Crystal & Space group & System & Method & Remark & Result \\
\hline
the reaction H2* → 2 H* on Ru(0001) precovered with 1.9 PhEt per nm² & - & 1.59 nm² cell, PhEt: ethylbenzene & harmonic transition-state theory on optB88-vdW//rev-vdW-DF2 & the same calculation in rev-vdW-DF2 missed its lab check on clean surfaces' barriers & log10 of the backward rate constant in s⁻¹ (300 °C, per site at unit coverages) 6.3; log10 of the reaction probability per collision from the gas (300 °C, if the layer doesn't block it) -0.1 \\
layered hexagonal AlN co-doped with 16.7 cat% Zn and 16.7 cat% Ti, held flat & - & relaxed lattice parameters and positions (zero stress), one Al32Zn8Ti8N48 SQS, no configurational averaging & PBEsol & not checked against measurements & energy relative to the wurtzite phase 120.6 meV per formula unit \\
gaseous Al(CF3)⁻ & - & doublet, anion of: (trifluoromethyl)aluminium & ωB97X-D3(BJ) & - & Hirshfeld charge on the Al atom -0.47 e; Hirshfeld charge on the trifluoromethyl ligand -0.53 e; Hirshfeld spin population on the Al atom 0.89; Hirshfeld spin population on the trifluoromethyl ligand 0.11 \\
cubic W (tungsten) & Im-3m, no. 229 & B in an interstitial site at the coherent twin boundary with (112) twin plane & r2SCAN & - & Bader charge of B (on the lowest site in the fault) -1.29 e; distance from B to its nearest atom (on the lowest site in the fault) 2.078 Å; Bader charge of B (far from the fault) -1.30 e; distance from B to its nearest atom (far from the fault) 1.978 Å; relaxation volume (far from the fault) 9.5 Å³ \\
InGaZnO4 & P2/m & vacancy of Ga, Ga and Zn ordered in rows, charge 0, spin 1/2, about C1 symmetry, nucleus: O with 1 O at 1.32 Å and 1 In at 2.34 Å, part of the defect and with the most spin & r2SCAN on HSE06 geometries & the state is in doubt & quadrupole coupling eQVzz/h of ¹⁷O 16.9 MHz; net spin on the atom (in its Voronoi cell) 0.492 electrons \\
Cu2O & Pn-3m & N on O's site, in its lowest form at each charge & r2SCAN & the supercell may bias an open shell's anisotropy; not checked against measurements & lowest principal value of the elastic dipole (positive if it expands the crystal) (charge 0) -2.2 eV; middle principal value of the elastic dipole (positive if it expands the crystal) (charge 0) -0.7 eV; highest principal value of the elastic dipole (positive if it expands the crystal) (charge 0) -0.4 eV \\
gas-phase dissociation RhMe(CO)3 → Rh(CO)3 + CH3 & - & - & B2GP-PLYP-D3(BJ)//ωB97X-D3(BJ) & not checked against measurements & bond dissociation energy at 0 K 2.40 eV \\
aqueous reaction Si(NHSiH3)(OSiH3)(OH)-OSiH3 + H2O (Si-O bond cleavage, silicon oxynitride cluster model) & - & pure water, 3 explicit water molecules added, via the associative pathway & LC-ωPBE-D3(BJ)/SMD//B3LYP-D4 & this method missed its lab check; in ωB97M-V/SMD it lies below a neighboring minimum, so is no barrier from that side & Gibbs energy of the first transition state relative to the separated reactants (Si-O forms, 25 °C) 48.5 kJ/mol; Gibbs energy of the second transition state relative to the separated reactants (H transfer, 25 °C) 75.3 kJ/mol; Gibbs energy of the third transition state relative to the separated reactants (H transfer, 25 °C) 77.0 kJ/mol; Gibbs energy of the fourth transition state relative to the separated reactants (Si-O breaks, 25 °C) 76.1 kJ/mol \\